DFT results

Formula, Space group, Method, Result
FeNiSi₂, No. 8, DFT-r2SCAN, largest on-site spin moment (sphere-integrated) 0.76 μ_B
CoSc₆Te₅, No. 12, r2SCAN+rVV10, largest on-site spin moment (sphere-integrated) 0.35 μ_B
full-Heusler Fe₂GeMn, -, DFT-r2SCAN, largest on-site spin moment (sphere-integrated) 2.97 μ_B
CuO₆RaSi₂, No. 139, r2SCAN+U, largest on-site spin moment (sphere-integrated) 0.70 μ_B
TaTi₂Zn₆, No. 191, DFT-r2SCAN, largest on-site spin moment (sphere-integrated) 0.46 μ_B
CoMnY₂, No. 160, r2SCAN+rVV10, largest on-site spin moment (sphere-integrated) 2.65 μ_B
Fe₂I₈In, No. 8, r2SCAN+U+rVV10, largest on-site spin moment (sphere-integrated) 3.79 μ_B
Fe4RhIr3, Pmmm, DFT-r2SCAN, largest on-site spin moment (sphere-integrated) 3.39 μ_B
AuGdSrTe₃, No. 63, r2SCAN+rVV10, largest on-site spin moment (sphere-integrated) 7.02 μ_B; average spin splitting within 1 eV below the valence band maximum 0.012 eV; average spin splitting within 1 eV above the conduction band minimum 0.006 eV; energy change from the most favourable altermagnetic order to the most favourable competing order -0.1 meV per magnetic atom
Cu₂NiO₄, No. 43, r2SCAN+U, largest on-site spin moment (sphere-integrated) 1.65 μ_B; energy change from the most favourable altermagnetic order to the most favourable competing order -4.2 meV per magnetic atom
ZrVGa2, Pnma, DFT-r2SCAN, largest on-site spin moment (sphere-integrated) 1.37 μ_B
Br₈Hg₂K₂Ni, No. 2, r2SCAN+U+rVV10, largest on-site spin moment (sphere-integrated) 1.65 μ_B
In₂N₂Ti₃V, No. 156, DFT-r2SCAN, largest on-site spin moment (sphere-integrated) 1.01 μ_B
CoNi₄Zn₃, No. 123, DFT-r2SCAN, largest on-site spin moment (sphere-integrated) 2.10 μ_B
CrGa₃Mg₂S₈, No. 166, DFT-r2SCAN, largest on-site spin moment (sphere-integrated) 2.75 μ_B
NiSe2O5, C2/c, r2SCAN+U+rVV10, largest on-site spin moment (sphere-integrated) 1.68 μ_B; energy change from the most favourable altermagnetic order to the most favourable competing order -1.3 meV per magnetic atom